Simulation summary

We ran r2SCAN+rVV10 on a surface O atom (bonded to Hf, and to V of the adsorbate; 0.1 Å above the adsorbate-free surface's top heavy atom) beside the adsorbed product of the step O-H* + VOCl3 → O-VOCl2* + HCl on OH-terminated m-HfO₂(1̄11) (terminal OH: 2.3 nm⁻², bridging OH: 2.3 nm⁻²) (0.76 nm⁻² coverage) (remark: the product may have lower forms) and found that its oxygen–hafnium bond length is 2.14 Å and its O–V(ads) bond length is 1.68 Å.

We ran rev-vdW-DF2 on the reaction CoCp(CO)2* → Co(CO)2* + (Cp)* on Co/Si-terminated CoSi(100) precovered with 5.1 I per nm² (A = 1.56 nm²) (remark: DFT didn't follow the whole path) and found that its breaking Co-C bond distance at the TS is 2.62 Å, its imaginary frequency of the transition state (magnitude, rigid slab) is 45 cm⁻¹, its Bader charge on the adsorbate in the transition state (net) is -0.79 e and its ΔZPE‡ (forward) is -0.09 eV.

When the F-for-O substitution in amorphous Ga-Zn oxide with 1 Ga to every 2 Zn (mean for 3 sites with 2 gallium and 1 zinc next to the oxygen being replaced) is calculated with DFT-HSE06 (remark: a learned potential made the glass; not checked against measurements; some of its traps are shallow in r2SCAN, and may ionise in a larger cell), the E_c − ε(+1/-1) is -0.45 eV.

We ran DFT-r2SCAN on CuZn intermetallic in Pm3̄m, cubic (under uniaxial tension along [111], all other stress components relaxed) (remark: past the first instability in r2SCAN) and found that its volume change at 5% tensile strain is 2.8 %, its volume change at 7.5% tensile strain is 4.2 %, its volume change at 10% tensile strain is 5.5 %, its volume change at 12.5% tensile strain is 6.9 %, its volume change at 15% tensile strain is 8.0 % and its volume change at 17.5% tensile strain is 9.2 %.

We ran DD-r2SCAN on P at the Se position (P_{Se}) in zinc-blende ZnSe in F4̄3m, cubic (spin state with total moment 1 μB for defect charge 0 and 0 μB for defect charge -1) (remark: from an extrapolated curve; such barriers missed their lab check, and real ones can be far lower) and found that its classical barrier for hole capture at charge state -1 (configuration-coordinate diagram) is 0.11 eV and its Marcus hole-capture barrier, q = -1 is 0.02 eV.

When Mg at the Pb position (Mg_{Pb}) in PbZrO₃ (lead zirconium oxide) in Pbam, orthorhombic (4-fold oxygen-coordinated 4g site, mean bond distance 2.50 Å) is calculated with DD-RSH-CAM (remark: the carriers may be the host's own), the ε(+2/0) − E_v is 0.72 eV and the E_c − ε(0/-2) is 0.67 eV.

We ran DFT-r2SCAN on Dy-site Ni in C-type dysprosium(III) oxide (8a site, CN = 6 (O), d$_{avg}$ = 2.28 Å) and found that its Bader charge of the Ni atom in charge state +1 is 1.52 e, its Bader charge of the Ni atom in charge state 0 is 1.42 e, its Bader charge of the Ni atom in charge state -1 is 1.28 e, its Bader charge of the Ni atom in charge state -2 is 0.67 e and its Bader charge of the Ni atom in charge state -3 is 0.11 e.

When titanium on the silicon sublattice at the Si-core 30° Shockley partial dislocation in SiC in F4̄3m, cubic (Burgers vector 1/6⟨112⟩, line along ⟨110⟩, glide plane (111), core structure: glide set, with its core atoms paired along the line, one defect per 12.3 Å of line) is calculated with DFT-r2SCAN, the nearest-neighbour distance of Ti in the bulk, charge state 0 is 2.00 Å, the Löwdin atomic charge on Ti in the bulk (q = 0) is 1.16 e and the relaxation volume Ω_rel in the bulk for charge state 0 is 5.3 Å^3.